Crystal & Symmetry & Case & Functional & Remark & Result \\
\hline
Cu$_2$NCl (100) surface & C2, no. 5 & 9.5 Å thick & revPBE & doubtful: it includes the strain energy of another functional's geometry & surface energy 0.47 J/m² \\
ZrTiSiGe & Pm, no. 6 & - & PBEsol & - & lattice constant a 5.199 Å; lattice constant b 3.724 Å; lattice constant c 13.61 Å; β of the conventional cell 90.14 ° \\
CoFe (010) surface & Cmme, no. 67 & 7.9 Å thick & PBEsol & - & surface energy 2.66 J/m² \\
ScInSi$_2$O$_7$ & C2, no. 5 & Sn replacing In, on 1 of 4 sublattice sites & PBEsol & - & substitution energy 1.32 eV \\
MoSeTe & P6$_3$mc, no. 186 & freestanding sheet, 2 ML & rSCAN & doubtful & ionization potential 4.30 eV \\
NaO3Br & P213 & (001) surface, 6.7 Å film & PBEsol & - & ionization potential 6.79 eV \\
Ge$_3$C (11$\bar{2}$0) surface & R3m, no. 160 & 5.4 Å thick & PBE & doubtful: it includes the strain energy of another functional's geometry & surface energy 0.60 J/m² \\
HfGeSi$_4$N$_8$ & Pm, no. 6 & - & PBE & doubtful & hole mass (harmonic mean over directions) 1.347 m_e \\
MgSn$_2$GeO$_4$ & Pm, no. 6 & - & LDA & - & hole mass (harmonic mean over directions) 1.141 m_e \\
SrNiO2 & Cmcm & (001) surface, 7.4 Å film & PW91 & - & ionization potential 3.43 eV \\
K2PdCl4 & P4/mmm & - & PBEsol & - & mean electron mass 0.99 electron masses \\
TiTaAl$_6$ & C2/m, no. 12 & - & PBEsol & - & energy of formation -0.37 eV per atom \\
Pt2SSe3 & Cm & (010) surface, 3.7 Å film & PBEsol & - & electron affinity 4.27 eV \\
CaAl$_2$C$_2$ (110) surface & P2/m, no. 10 & 5.0 Å thick & RPBE & doubtful: the gap is so narrow that the bands may be crossed or inverted & computed band gap 0.11 eV \\
PtNiGe$_2$ (010) surface & P2$_1$/m, no. 11 & 5.4 Å thick & PBE & - & work function 4.60 eV \\
Hf3Sb & P63/mmc & (0001) surface, 7.7 Å film & PBE & - & density of states within about 0.2 eV of the Fermi level 1.107 states/eV per atom \\
L10 CoPt & P4/mmm, no. 123 & neutral antisite Pt on the Co sublattice, 32-atom simulation cell & PBEsol & - & density of states within about 0.4 eV of the Fermi level 1.119 states/eV per atom; spin polarisation near the Fermi level -55.52 %; net spin moment of the cell 34.93 μB; largest spin moment on one atom 1.978 μB \\
In3Ga2P4As & Imm2 & (010) surface, 8.1 Å film & PBEsol & - & electron affinity 4.09 eV \\
NbSiC$_2$ (11$\bar{2}$0) surface & R3m, no. 160 & 9.6 Å thick & PBE & - & mean distance to the nearest neighbour 1.916 Å; distance between the film's outermost nuclei 8.171 Å; shortest distance between two atoms 1.815 Å \\
Fe$_5$Co$_2$ (110) surface & C2/m, no. 12 & 11.5 Å thick & PBEsol & - & largest spin moment on one atom 2.740 μB \\
Sc$_2$InGaO$_6$ & R3, no. 146 & neutral Ga vacancy, 40-atom simulation cell & PBEsol & - & net spin moment of the cell 2.999 μB; largest spin moment on one atom 0.377 μB \\
FeB-type hafnium monosilicide (001) surface & - & 5.2 Å thick & PBE & - & density of states within about 0.2 eV of the Fermi level 0.921 states/eV per atom \\
NiPt$_3$GeSi$_3$ & Pm, no. 6 & - & PBE & - & mean distance from Pt to its 10 nearest neighbours 2.683 Å; mean distance from Ni to its 10 nearest neighbours 2.632 Å \\
ordered GeSe$_{0.5}$Te$_{0.5}$ & Cm, no. 8 & - & LDA & doubtful & mean electron mass 0.21 electron masses \\